An O atom (neighbours Ga at 1.81 Å (which has 4 O), Zn at 1.92 Å (4 O), In at 2.17 Å (4 O); 3.32 Å from the defect) at an O vacancy (charge 0; the missing O was bonded to 2 In and 1 Ga; nearest metals In at 1.5 Å, Ga at 1.7 Å, In at 2.5 Å, Zn at 3.2 Å and In at 3.5 Å) in low-density amorphous structure of InGaZnO₄ at 5.53 grams per cubic centimetre (smeared by 1 eV, energy axis anchored to the peak position measured for ZnO) was studied in r2SCAN with half a core hole (remark: not checked against measurements; a learned potential made the glass), where its oxygen K-edge photoabsorption cross section at peak 1 of 5 equals 1.11 Mb, its O K-edge XANES peak height (absolute cross section, 2nd of 5 peaks) equals 1.00 Mb, its peak absorption cross section σ_peak at the oxygen K edge (3rd peak out of 5) equals 0.71 Mb, its maximum cross-section of the 4th of 5 peaks in the O K-edge absorption spectrum equals 0.64 Mb and its maximum cross-section of the 5th of 5 peaks in the O K-edge absorption spectrum equals 0.64 Mb.
Within r2SCAN-D4//ωB97X-D3(BJ), the gas-phase dissociative ionization e⁻ + Nb(OEt) → Nb + OEt⁺ (rearranged) + 2 e⁻ (remark: not checked against measurements) is found to have a thermodynamic threshold (T = 0 K) of 10.50 eV.
Within harmonic transition-state theory on optB88-vdW//rev-vdW-DF2, the elementary step SiH₃OC(CH₃)(CHC(CH₃)(O))* → SiH₂OC(CH₃)(CHC(CH₃)(O))* + H* over the Si-terminated CoSi₂(111) slab (remark: the same calculation in rev-vdW-DF2 missed its lab check on barriers; a lower, chelated state may have been missed; the saddle is mainly another motion than the bond's breaking) is found to have a log10 of the rate constant of the forward reaction in s⁻¹ at 200 °C of 8.7, a log10 of the rate constant of the forward reaction in s⁻¹ at 300 °C of 9.2 and a log10 of the rate constant of the forward reaction in s⁻¹ at 400 °C of 9.6.
SiHOC(CF₃)(CHC(CF₃)(O))* → hfac* + SiH* on Rh(211) (hfac: hexafluoroacetylacetonate) was studied in r2SCAN+rVV10//rev-vdW-DF2 (remark: not checked against measurements; the slab's lower magnetic state isn't used), where its reaction energy relative to isolated adsorbed species, without coadsorbate interactions equals -0.68 eV.
an O vacancy with one extra H atom near the interface between (001)-oriented bixbyite In₂O₃ and an amorphous Al₂O₃ overlayer (in the amorphous Al₂O₃, 5.2 Å away from interface 1) was studied in DFT-HSE06 (remark: one site in one model; a nearby site is lower; a lower state of another sort isn't counted; a lower structure may be missing; the passivant doesn't stay bonded at the defect; binding against interstitial H probably comes from the glass's unlike sites, not an attraction; includes a wider rearrangement of the stack; not checked against measurements), where its binding energy (positive if bound) relative to interstitial H 4.9 Å into the amorphous Al2O3 (Fermi level at mid-gap of bixbyite In2O3) equals 3.27 eV.
Within DFT-HSE06, the point defect Ni(Al) in Al₇GaN₈ (Cm) (ordered-alloy cell, site 2a, N coordination number 4, mean interatomic distance to these N atoms 1.90 Å) (remark: this method missed its lab check) is found to have an upper limit of the stable charge-state range of 1 e and a lowest value of q among the stable charge states of -2 e.
a bilayer of GaSe-type Ga2SSe (Se-Ga-Ga-S from the bottom) on H-MoTe2 sliding from AbA BccB to AbA CaaC stacking (stacking sequence read from the bottom up, capital letters denote anions, lattice-matched by strain) was studied in DFT (LDA) (remark: not checked against measurements; the LDA lacks long-range dispersion), where its interlayer binding energy (in AbA BccB stacking) equals 11.37 meV/Å².
A freestanding 0.48-nm-diameter nanowire oriented along the [100] direction of AlMo₃ (Pm3̄n) (6 atoms per unit cell, composition Al₂Mo₄) was studied in DFT-r2SCAN, where its bond deficit of the ideal cut normalised to the bulk bond count (r_cut = 3.32 Å) equals 55 % and its proportion of under-coordinated atoms in the unrelaxed, as-cut geometry equals 100 %.